| formula | space group | case | method | remark | result |
|---|---|---|---|---|---|
| Cu3Ti-type Cu₃Sn | - | - | DFT (LDA) | - | average DOS within approximately ±0.2 eV of the Fermi level 0.257 states/eV per atom |
| PdPtSi2 | Pmn21 | (100) surface, 7.2 Å film | DFT-r2SCAN | - | average DOS within approximately ±0.2 eV of the Fermi level 0.380 states/eV per atom |
| Sr₂N | R-3m, no. 166 | (11-20) surface plane, 5.7 Å slab | DFT-PBEsol | - | average DOS within approximately ±0.2 eV of the Fermi level 0.637 states/eV per atom |
| ZrCuSi₂ | P4/nmm, no. 129 | (100) surface plane, 3.7 Å slab | DFT-PBEsol | doubtful | average DOS within approximately ±0.2 eV of the Fermi level 0.663 states/eV per atom |
| Cd₂Al₅ | I4/mmm, no. 139 | - | PW91 | - | average DOS within approximately ±0.2 eV of the Fermi level 0.368 states/eV per atom |
| CaNi2P2 | I4/mmm | (100) surface, 5.8 Å film | DFT-r2SCAN | - | average DOS within approximately ±0.2 eV of the Fermi level 0.433 states/eV per atom |
| VOCl | Pmmn, no. 59 | nanosheet, 1 monolayer | rev-vdW-DF2 | - | average DOS within approximately ±0.2 eV of the Fermi level 0.791 states/eV per atom; spin polarization around the Fermi energy 100 %; largest local magnetic moment (spin contribution) 1.871 Bohr magnetons |
| MnFeGaAs | P2₁, no. 4 | (001) surface plane, 9.4 Å slab | DFT-PBEsol | doubtful | average DOS within approximately ±0.2 eV of the Fermi level 0.638 states/eV per atom; spin polarization around the Fermi energy 2.44 %; largest local magnetic moment (spin contribution) 2.571 Bohr magnetons |
| TiPtSiGe | Pmn2₁, no. 31 | (100) surface plane, 7.3 Å slab | DFT-r2SCAN | - | average DOS within approximately ±0.2 eV of the Fermi level 0.664 states/eV per atom |
| FePt | - | (110)-oriented slab, ca. 8 Å thick | DFT-PBE | - | average DOS within approximately ±0.2 eV of the Fermi level 1.088 states/eV per atom; spin polarization around the Fermi energy -51.51 %; largest local magnetic moment (spin contribution) 3.035 Bohr magnetons |
| CuAl₃ | C2/m, no. 12 | (010) surface plane, 9.8 Å slab | DFT-r2SCAN | doubtful | average DOS within approximately ±0.2 eV of the Fermi level 0.284 states/eV per atom |
| MnFe6 | C2/m | - | DFT-PBE | doubtful | average DOS within approximately ±0.2 eV of the Fermi level 1.683 states/eV per atom |
| CSi₂ | Imma, no. 74 | - | DFT-PBEsol | - | average DOS within approximately ±0.2 eV of the Fermi level 0.292 states/eV per atom |
| YTe₃ | Cmcm, no. 63 | nanosheet, 1 monolayer | PBE+D3(BJ) | doubtful | average DOS within approximately ±0.2 eV of the Fermi level 0.237 states/eV per atom |
| Hf2CN | P-3m1 | (10-10) surface, 10.9 Å film | DFT-PBEsol | - | average DOS within approximately ±0.2 eV of the Fermi level 0.487 states/eV per atom |
| NbRu₂Al | P4/mmm, no. 123 | (110) surface plane, 4.4 Å slab | PW91 | doubtful | average DOS within approximately ±0.2 eV of the Fermi level 0.971 states/eV per atom |